Within DFT (LDA), wurtzite GaN ((0001) film at +1% biaxial strain, uniform polarization reversal through the layered hexagonal structure) (remark: not checked against measurements) is found to have a ferroelectric switching barrier of 534.3 meV per formula unit.

Within r2SCAN+rVV10, wurtzite AlN doped with 8.33% Sc on the cation sites ((0001) epitaxial film, +3% biaxial strain, alloy modeled by one Al₄₄Sc₄N₄₈ SQS, polarization reversal of 48 formula units along the lowest path found without constraints) (remark: not checked against measurements) is found to have a ferroelectric switching barrier of 70.5 meV per formula unit.

wurtzite AlN doped with 8.33% La on the cation sites ((0001) epitaxial film, 0% biaxial strain, alloy modeled by one Al₄₄La₄N₄₈ SQS, polarization reversal of 48 formula units along the lowest path found without constraints) was studied in HSE06 on r2SCAN+rVV10 geometries (remark: not checked against measurements), where its ferroelectric switching barrier equals 53.8 meV per formula unit.

ZrO₂:Ce (Pca2₁, Ce on 9.38% of cation sites) (zero pressure, single Zr₂₉Ce₃O₆₄ SQS realization, uniform (no nucleation or domain walls) switching via Pbcm with through-plane O displacement past the cations) was studied in DFT (r2SCAN) (remark: not checked against measurements), where its ferroelectric switching barrier equals 142.1 meV per formula unit, its energy offset of the reversed-polarization state from the starting state, without dopant migration equals -0.2 meV per formula unit and its P_s along c (ΔP/2) equals 71.1 μC/cm².

Within DFT-PBEsol, polar orthorhombic Hf₀.₅Zr₀.₅O₂ whose cation sites are 6.25% Al and 6.25% Ga, with 3.12% of the O sites vacant to compensate (zero pressure, single Hf₁₄Zr₁₄Al₂Ga₂O₆₂ SQS realization, uniform (no nucleation or domain walls) switching via Pbcm with through-plane O displacement past the cations) (remark: not checked against measurements; the polar phase is strongly distorted; includes an atom's hop to another site) is found to have a ferroelectric switching barrier of 136.3 meV per formula unit, an energy offset of the reversed-polarization state from the starting state, without dopant migration of 16.8 meV per formula unit and a P_s along c (ΔP/2) of 76.7 μC/cm².

Within DFT (r2SCAN), wz-AlN:Mg,Mo with 12.5% Mg and 4.17% Mo as percentages of all cation sites (no applied stress, one quasirandom Al₄₀Mg₆Mo₂N₄₈ supercell, lowest-energy route found for polarity inversion of 48 f.u., path unconstrained) (remark: not checked against measurements) is found to have a ferroelectric switching barrier of 70.2 meV per formula unit.

Within HSE06 on r2SCAN+rVV10 geometries, polar orthorhombic (Pca21) Hf₀.₅Zr₀.₅O₂ with Gd on 6.25% of the cation sites and compensating vacancies on 1.56% of the O sites ((001)-oriented film at 0% epitaxial strain, biaxial, one Hf₁₅Zr₁₅Gd₂O₆₃ special quasirandom structure, uniform switching through the Pbcm phase, oxygen ions passing through the cation planes) (remark: not checked against measurements) is found to have a ferroelectric switching barrier of 174.5 meV per formula unit.

Within r2SCAN+rVV10, wurtzite AlN with Zn on 4.17% of the cation sites and Ti on 4.17% of the cation sites (stress-free, one quasi-random Al44Zn2Ti2N48 cell, uniform polarization reversal through the layered hexagonal structure) (remark: not checked against measurements) is found to have a ferroelectric switching barrier of 205.3 meV per formula unit, an energy offset of the reversed-polarization state from the starting state, without dopant migration of 2.0 meV per formula unit and a P_s along c (ΔP/2) of 133.3 μC/cm².

Within DFT-PBEsol, polar orthorhombic (Pca21) Hf₀.₅Zr₀.₅O₂ with Sc on 6.25% of the cation sites and compensating vacancies on 1.56% of the O sites ((111) epitaxial film, +1% biaxial strain, alloy modeled by one Hf₁₅Zr₁₅Sc₂O₆₃ SQS, polarization reversal of 32 formula units along the lowest path found without constraints) (remark: not checked against measurements) is found to have a ferroelectric switching barrier of 37.1 meV per formula unit.

Within HSE06 on r2SCAN+rVV10 geometries, polar orthorhombic ZrO₂ (space group Pca2_1) with 3.12% of the cations replaced by Ga and 1.56% of the anions replaced by F (no applied stress, one quasirandom Zr₃₁GaO₆₃F supercell, lowest-energy route found for polarity inversion of 32 f.u., path unconstrained) (remark: not checked against measurements) is found to have a ferroelectric switching barrier of 32.7 meV per formula unit.

Within DFT-PBEsol, Pca2₁ HfO₂ (biaxial strain -1% in the (111) film plane, domain-wall-free switching through Pbcm with oxygen anions penetrating the cation planes) (remark: not checked against measurements) is found to have a ferroelectric switching barrier of 165.6 meV per formula unit and a P_s along c (ΔP/2) of 66.8 μC/cm².

polar orthorhombic (Pca21) Hf₀.₅Zr₀.₅O₂ with Ca on 3.12% of the cation sites and compensating vacancies on 1.56% of the O sites ((001) epitaxial film, +1% biaxial strain, alloy modeled by one Zr₁₆Hf₁₅CaO₆₃ SQS, polarization reversal of 32 formula units along the lowest path found without constraints) was studied in HSE06 on r2SCAN+rVV10 geometries (remark: not checked against measurements; the path passes a structure below both polar states), where its ferroelectric switching barrier equals 19.1 meV per formula unit.

Within DFT-PBEsol, Pca21-phase Hf₀.₅Zr₀.₅O₂ with W on 6.25% and vacancies on 3.12% of the cation sites, the vacancies compensating the dopant charge (no applied stress, one quasirandom Zr₁₅Hf₁₄W₂O₆₄ supercell, lowest-energy route found for polarity inversion of 32 f.u., path unconstrained) (remark: not checked against measurements) is found to have a ferroelectric switching barrier of 31.2 meV per formula unit.

Within DFT-PBEsol, Ca,Mo-codoped polar orthorhombic ZrO₂ (Pca2₁) with 3.12% Ca and 3.12% Mo on the cation sites (no applied stress, one quasirandom Zr₃₀CaMoO₆₄ supercell, lowest-energy route found for polarity inversion of 32 f.u., path unconstrained) (remark: not checked against measurements) is found to have a ferroelectric switching barrier of 19.1 meV per formula unit.

polar orthorhombic (space group No. 29) Hf₀.₅Zr₀.₅O₂ with Y on 6.25% of cation sites, compensating V_O on 1.56% and uncompensated V_O on 1.56% of O sites (zero pressure, single Hf₁₅Zr₁₅Y₂O₆₂ SQS realization, uniform (no nucleation or domain walls) switching via Pbcm with through-plane O displacement past the cations) was studied in HSE06 on r2SCAN+rVV10 geometries (remark: not checked against measurements), where its ferroelectric switching barrier equals 185.4 meV per formula unit.

wurtzite Al0.75Sc0.25N with Gd on 16.7% of the cation sites (stress-free, one quasi-random Al28Sc12Gd8N48 cell, lowest unconstrained path found for polarization reversal in 48 formula units) was studied in DFT (r2SCAN) (remark: not checked against measurements), where its ferroelectric switching barrier equals 46.4 meV per formula unit.

Within r2SCAN+rVV10, wurtzite AlN with Sc on 41.7% of the cation sites (stress-free, one quasi-random Al28Sc20N48 cell, lowest unconstrained path found for polarization reversal in 48 formula units) (remark: not checked against measurements; its saddle is one of uniform reversal) is found to have a ferroelectric switching barrier of 37.7 meV per formula unit.

Within DFT-PBEsol, Pca2₁ Hf₀.₅Zr₀.₅O₂ (Hf₁₆Zr₁₆O₆₄ SQS (one configuration), (111) film strained biaxially by +1%, collective polarization reversal with role reversal of polar and spacer layers) (remark: not checked against measurements; another path to the same state is lower) is found to have a ferroelectric switching barrier of 83.2 meV per formula unit.

polar orthorhombic (Pca21) HfO2 with Al on 6.25% of the cation sites and compensating vacancies on 1.56% of the O sites ((111) film at 0% biaxial strain, one quasi-random Hf30Al2O63 cell, lowest unconstrained path found for polarization reversal in 32 formula units) was studied in r2SCAN+rVV10 (remark: not checked against measurements), where its ferroelectric switching barrier equals 44.3 meV per formula unit.

polar orthorhombic HfO₂ (S.G. 29, Pca21), 1.56% O site vacancies, uncompensated ((111) film at +2% biaxial strain, Hf32O63 cell, uniform polarization reversal with oxygen crossing the cation planes, through Pbcm) was studied in DFT-PBEsol (remark: not checked against measurements), where its ferroelectric switching barrier equals 178.5 meV per formula unit, its energy offset of the reversed-polarization state from the starting state, without dopant migration equals 0.2 meV per formula unit and its P_s along c (ΔP/2) equals 70.3 μC/cm².

Within DFT (LDA), wurtzite GaN doped with 16.7% Gd on the cation sites (Ga₄₀Gd₈N₄₈ SQS (one configuration), (0001) film strained biaxially by -2%, homogeneous +P to -P or reverse switching through the layered hexagonal structure) (remark: not checked against measurements) is found to have a ferroelectric switching barrier of 533.0 meV per formula unit and an energy offset of the reversed-polarization state from the starting state, without dopant migration of 5.8 meV per formula unit.

ZrO₂:Ti (Pca2₁, Ti on 6.25% of cation sites) ((001) layer under equibiaxial strain of -3%, one Zr₃₀Ti₂O₆₄ special quasi-random cell, domain-wall-free polarization reversal through the tetragonal phase) was studied in DFT (r2SCAN) (remark: not checked against measurements), where its ferroelectric switching barrier equals 53.6 meV per formula unit, its energy offset of the reversed-polarization state from the starting state, without dopant migration equals 2.7 meV per formula unit and its P_s along c (ΔP/2) equals 63.7 μC/cm².

Within DFT (r2SCAN), wurtzite GaN with B on 16.7% of the cation sites ((0001) film at +2% biaxial strain, one quasi-random Ga40B8N48 cell, lowest unconstrained path found for polarization reversal in 48 formula units) (remark: not checked against measurements) is found to have a ferroelectric switching barrier of 100.9 meV per formula unit.

polar orthorhombic (Pca21) Hf0.5Zr0.5O2 with Ga on 3.12% of the cation sites and F on 1.56% of the anion sites (stress-free, one quasi-random Zr16Hf15GaO63F cell, lowest unconstrained path found for polarization reversal in 32 formula units) was studied in r2SCAN+rVV10 (remark: not checked against measurements; its saddle is one of uniform reversal), where its ferroelectric switching barrier equals 49.2 meV per formula unit.

polar orthorhombic (Pca21) ZrO₂ with Zn on 3.12% of the cation sites and compensating vacancies on 1.56% of the O sites (σ = 0, one Zr₃₁ZnO₆₃ SQS supercell, coherent polarization reversal with polar/spacer layer exchange) was studied in r2SCAN+rVV10 (remark: not checked against measurements), where its ferroelectric switching barrier equals 38.9 meV per formula unit, its energy offset of the reversed-polarization state from the starting state, without dopant migration equals 18.6 meV per formula unit and its P_s along c (ΔP/2) equals 49.9 μC/cm².

Within DFT-PBEsol, polar orthorhombic (Pca21) HfO2 with Ce on 6.25% of the cation sites ((001) film at -2% biaxial strain, one quasi-random Hf30Ce2O64 cell, uniform polarization reversal through the tetragonal structure) (remark: not checked against measurements) is found to have a ferroelectric switching barrier of 66.5 meV per formula unit, an energy offset of the reversed-polarization state from the starting state, without dopant migration of 2.9 meV per formula unit and a P_s along c (ΔP/2) of 57.4 μC/cm².

polar orthorhombic ZrO₂ (space group Pca2_1) with 12.5% of the cations replaced by Nb and 6.25% of the anions replaced by N (zero pressure, single Zr₂₈Nb₄O₆₀N₄ SQS realization, uniform (no nucleation or domain walls) switching via Pbcm with through-plane O displacement past the cations) was studied in DFT (LDA) (remark: not checked against measurements), where its ferroelectric switching barrier equals 118.2 meV per formula unit, its energy offset of the reversed-polarization state from the starting state, without dopant migration equals 4.6 meV per formula unit and its P_s along c (ΔP/2) equals 65.5 μC/cm².

wurtzite Al0.67Sc0.33N with Ca on 6.25% of the cation sites and compensating vacancies on 2.08% of the N sites (stress-free, one quasi-random Al29Sc16Ca3N47 cell, uniform polarization reversal through the layered hexagonal structure) was studied in HSE06 on r2SCAN+rVV10 geometries (remark: not checked against measurements), where its ferroelectric switching barrier equals 70.8 meV per formula unit.

ZrO₂ in the polar orthorhombic Pca2_1 structure doped with Si at 6.25% of cation sites and containing uncompensated O vacancies at 1.56% of O sites (σ = 0, one Zr₃₀Si₂O₆₃ SQS supercell, coherent polarization reversal with polar/spacer layer exchange) was studied in DFT (r2SCAN) (remark: not checked against measurements), where its ferroelectric switching barrier equals 30.1 meV per formula unit, its energy offset of the reversed-polarization state from the starting state, without dopant migration equals 23.9 meV per formula unit and its P_s along c (ΔP/2) equals 39.7 μC/cm².

Within DFT (r2SCAN), wz-GaN:Zn,Ti with 8.33% Zn and 8.33% Ti as percentages of all cation sites (zero stress, one Ga₄₀Zn₄Ti₄N₄₈ SQS supercell, coherent switching path through the planar layered-hexagonal structure) (remark: not checked against measurements) is found to have a ferroelectric switching barrier of 380.9 meV per formula unit, an energy offset of the reversed-polarization state from the starting state, without dopant migration of 1.7 meV per formula unit and a P_s along c (ΔP/2) of 131.2 μC/cm².

Within DFT (r2SCAN), polar orthorhombic (Pca21) HfO2 with Ta on 12.5% of the cation sites and compensating vacancies on 3.12% of the cation sites (stress-free, one quasi-random Hf27Ta4O64 cell, uniform polarization reversal with oxygen crossing the cation planes, through Pbcm) (remark: not checked against measurements) is found to have a ferroelectric switching barrier of 174.1 meV per formula unit, an energy offset of the reversed-polarization state from the starting state, without dopant migration of -3.3 meV per formula unit and a P_s along c (ΔP/2) of 69.6 μC/cm².

wz-GaN:Zn,Hf with 4.17% Zn and 4.17% Hf as percentages of all cation sites (zero stress, one Ga₄₄Zn₂Hf₂N₄₈ SQS supercell, coherent switching path through the planar layered-hexagonal structure) was studied in DFT (r2SCAN) (remark: not checked against measurements), where its ferroelectric switching barrier equals 435.3 meV per formula unit, its energy offset of the reversed-polarization state from the starting state, without dopant migration equals 1.2 meV per formula unit and its P_s along c (ΔP/2) equals 131.1 μC/cm².